DFT (PBEsol) run on NaNiO2 (space group P21/c), (110) surface, 11.7 Å film finished: net magnetization = 0.25 Bohr magnetons per atom
PET-MAD-S 1.6 (machine-learned potential) run on VW2Si6 (110) (space group I4/mmm, tetragonal), 6.7 Å thick layer finished: surface formation energy = 2.37 J m⁻²
DFT (PBEsol) run on Y6Al2C (111) (space group Fm-3m, cubic), 16.6 Å thick layer finished: average DOS within approximately ±0.2 eV of the Fermi level = 0.707 states/eV per atom
PBEsol+DMFT run on Zr10FeSb5 (space group C2), Hf substituting for Zr (6-fold site), 1 in 20 finished: largest paramagnetic-state d-shell local moment at long times = 1.003 μ_B, largest equal-time local magnetic moment of any d shell = 2.037 μ_B
SG4 run on Ir5Rh3 (space group Cmmm, orthorhombic), point defect Pt_Rh (next to 10 Ir and 2 Rh), 1-in-12 replacement finished: average DOS within approximately ±0.4 eV of the Fermi level = 1.116 states/eV per atom
r2SCAN meta-GGA run on Nb4AlC3 (space group P63/mmc), Co substituting for Al, 16.7% Co finished: a-axis lattice constant = 3.141 Å, c-axis lattice parameter = 24.20 Å, mean dopant–neighbour distance over the 12 closest atoms = 2.996 Å, change in cell volume per atom = -0.400 %
BEEF-vdW run on AsP (space group R-3m, rhombohedral) finished: average DOS within approximately ±0.2 eV of the Fermi level = 0.138 states/eV per atom
DFT-LDA run on Sr2TaN3 (space group C2/c, monoclinic), point defect P_N (site 1 of 4), 1-in-12 replacement (remark: doubtful: it includes the strain energy of another functional's geometry) finished: energy of substitution = 1.82 eV
SCAN+rVV10 run on Au7Al3 (space group P63mc), neutral Au vacancy (7-fold site), 40-atom cell finished: average DOS within approximately ±0.4 eV of the Fermi level = 0.278 states/eV per atom
DFT-LDA run on HfS2 (001) (space group Fd-3m, cubic), 7.7 Å thick layer finished: electron affinity = 5.30 eV
PET-OMAD-S (machine-learned potential) run on Sc4RhNi2Zn (space group R-3m, rhombohedral), point defect Ru_Rh, 1-in-4 replacement finished: energy of substitution = 0.67 eV
rigid-ion Morse (force field) run on Mg3ZnGe2O8 (space group R-3m, rhombohedral) finished: G_H = 86.42 GPa, Hill-averaged Young's modulus = 222.3 GPa, Γ-point frequency of the computational cell's topmost phonon branch = 880.8 cm^-1, excess enthalpy over a mechanical mixture of Fd-3m Mg2GeO4 and Fd-3m Zn2GeO4 = 0.852 meV atom⁻¹, ν_H = 0.286, polycrystalline P-wave velocity = 7.796 km/s
DFT (PBEsol) run on CaPt2AlGe (space group P4/nmm) finished: average DOS within approximately ±0.4 eV of the Fermi level = 0.516 states/eV per atom
r²SCAN+SOC run on LaRh2 (space group P63/mmc), (10-10) surface, 4.6 Å film (remark: doubtful: it includes the strain energy of another functional's geometry) finished: surface formation energy = 1.46 J m⁻²
SevenNet-l3i5 (machine-learned potential) run on Rb2LiAlF6 (space group P-3m1, trigonal) finished: incompressibility = 22 GPa
HSEsol run on LiGdO2 (100) (space group Pnma, orthorhombic), 11.3 Å thick layer finished: net magnetization = 1.75 Bohr magnetons per atom
r2SCAN meta-GGA run on NaCl-type ScSe, point defect Pt_Sc, 1-in-16 replacement finished: average DOS within approximately ±0.4 eV of the Fermi level = 0.577 states/eV per atom
HISS+SOC run on ordered Mg0.5Cd0.5Se (010) (space group Cm, monoclinic), 4.3 Å thick layer finished: calculated energy gap = 3.68 eV
r2SCAN meta-GGA run on MgAu6In (space group P-6m2, hexagonal) finished: a-axis lattice constant = 5.837 Å, c-axis lattice parameter = 4.839 Å
r2SCAN meta-GGA run on Sr3Pd2As3 (010) (space group Cmcm, orthorhombic), 11.2 Å thick layer finished: average DOS within approximately ±0.2 eV of the Fermi level = 0.509 states/eV per atom
DFT (PBEsol) run on CrRh3 (space group Pm-3m, cubic), point defect Ni_Cr, 1-in-8 replacement (remark: doubtful) finished: energy of substitution = 0.63 eV
r2SCAN meta-GGA run on Ba2Mg3Zn (space group R-3m), Cd substituting for Mg, 1 in 12 finished: a-axis lattice constant = 6.379 Å, c-axis lattice parameter = 16.02 Å, mean dopant–neighbour distance over the 6 closest atoms = 3.249 Å, change in cell volume per atom = -0.856 %
r2SCAN meta-GGA run on Hf2MoSi2 (space group P4/mbm), (100) surface, 6.6 Å film finished: surface formation energy = 2.71 J m⁻²
DFT (PBEsol) run on Mn5Fe7Co2Ge2 (space group Pm, monoclinic) finished: atomic volume = 11.3 Å3/atom
r²SCAN+rVV10 run on P2WO8 (space group P-3m1, trigonal), 2D form, N = 2 layers finished: calculated energy gap = 1.98 eV
PET-OMat-S (machine-learned potential) run on ordered Zr2.5Ti2.5Ge3 (space group Amm2, orthorhombic), point defect Va_Ti^{0} (5-fold site), 32-atom cell, μ_i = μ_i(pure element) finished: ΔE_f = 2.80 eV
optPBE-vdW run on orpiment (As2S3) (space group P21/c, monoclinic), point defect Br_S (site 1 of 3), 8.33% Br-doped finished: calculated largest energy gap near the Fermi level = 0.807 eV, calculated energy gap between occupied and unoccupied states = 0.000 eV [expt.: undoped As2S3 (monoclinic, P21/c): band gap = 2.5 eV]
DFT-LDA run on Cr2Te2BrI (space group Pmm2, orthorhombic), 2D form, 1 layer thick (remark: doubtful) finished: work function = 5.79 eV
HSE06 hybrid DFT run on Sc3Pd2In3 (space group P-62m, hexagonal), point defect Pb_In, 1-in-9 replacement finished: energy of substitution = 0.23 eV
WC run on CrAl, slab model of the (110) surface, ca. 11 Å thick, outermost aluminum exchanged for indium (remark: doubtful) finished: net magnetization = 0.20 Bohr magnetons per atom
HSE06 hybrid DFT run on GaAl2P3 (110) (space group C2221, orthorhombic), 5.2 Å thick layer finished: E_vac − E_VBM = 6.25 eV
DFT-LDA run on Hf2Ti4NbN7 (space group I4mm), Zr substituting for Ti (site 4 of 4), 25% Zr finished: average DOS within approximately ±0.4 eV of the Fermi level = 0.411 states/eV per atom